Simulation summary

r2SCAN with independent particles and HSE06's gap, where absorption reaches 1 per μm gives FrH (Pm-3m) (remark: by direct transitions alone, 0.05 eV above the indirect gap) a photon energy at which the absorption coefficient reaches 1 μm⁻¹ of 3.24 eV.
DFT (r2SCAN) gives Ba6Gd2Os3O18 (C2/m) a ρ of 7.73 g/cc, an energy of cohesion of 5.84 eV/atom and an electronic density of states at the Fermi level N(EF) of 0.214 per eV per atom.
DFT (r2SCAN) predicts that Mg2GaTi9N12 (P-3m1) has a G-modulus of 195 GPa and a Young's modulus of elasticity of 472 GPa.
r2SCAN+D4 predicts that the (0001) surface of LiB (R-3m) has a surface energy γ of 0.23 J/m2.
Boltzmann equation in r2SCAN predicts that CuAgP4 (P21/c) (temperature: 300) has a lattice thermal conductivity (κxx + κyy + κzz)/3 at 300 K (r2SCAN, BTE) of 1.05 W/m-K, a r2SCAN BTE phonon thermal conductivity κph in the direction of poorest heat conduction at 300 K of 0.80 W/m-K, a ratio of κL in the most conductive direction to that in the least conductive at 300 K (Boltzmann transport, r²SCAN) of 1.60, a mean relative phonon linewidth at 300 K (BTE, r2SCAN) of 3.20 % and a wave-like tunneling fraction of the lattice thermal conductivity at 300 K from the Boltzmann transport equation with r2SCAN of 18.00 %.
r2SCAN+rVV10 predicts that Hf4AsN4Cl2 (R-3m) has a ρ of 8.60 g/cc, an energy relative to competing phases of 27 meV atom⁻¹, an energy of cohesion of 6.60 eV/atom and an electronic density of states at the Fermi level N(EF) of 0.11 per eV per atom.
Meep, on r2SCAN predicts that YIrGe (Pnma) has a dense-line contrast of the mask of 96.7 % and a mask-induced best-focus difference between two pitches of 5.9 nm.
DFT (r2SCAN) predicts that CuS (R-3m) (spin-orbit: if heavy) has an ωln of 11.1 meV, a r2SCAN London penetration depth λL in the clean limit, including any SOC correction of 56 nm, a clean-limit coherence length (r2SCAN, with any SOC correction) of 232 nm, a superconducting gap variation across the Fermi surface (r2SCAN, SOC-corrected where applicable) of 39 % and a λep⟨(ħω)²⟩ in r²SCAN, including any correction for spin–orbit coupling of 208 meV².
DFT (r2SCAN) gives Sc2TcBe (Fm-3m) a G-modulus of 47 GPa and a Young's modulus of elasticity of 124 GPa.
r2SCANh predicts that NdTaO4 (Cmc21) (remark: 4f levels left out) has a calculated direct gap Eg^dir of 5.10 eV and a calculated Eg^SOC of 4.85 eV.
r2SCAN+D4 predicts that TiNbTe4 (P2/c) has a G-modulus of 19 GPa and a Young's modulus of elasticity of 47 GPa.
DFT (r2SCAN) predicts that Dy2O3 (P-3m1) has a largest principal value of the r2SCAN BTE lattice thermal conductivity tensor at 300 K of 5.97 W/m-K.
r2SCAN+rVV10 predicts that Na2LaSbS4 (C2) has a ρ of 3.75 g/cc, an energy relative to competing phases of 0 meV atom⁻¹ and an energy of cohesion of 4.17 eV/atom.
r2SCAN+rVV10 predicts that Si2P2O (P-3m1) has a ρ of 2.46 g/cc, an energy relative to competing phases of 76 meV atom⁻¹ and an energy of cohesion of 4.88 eV/atom.
r2SCAN+rVV10 predicts that HfBi6Te2 (P-3m1) has a bulk modulus B of 28 GPa.
DFT (r2SCAN) predicts that TiTc2Si(311) (Fm-3m) has a surface energy γ of 2.50 J/m2.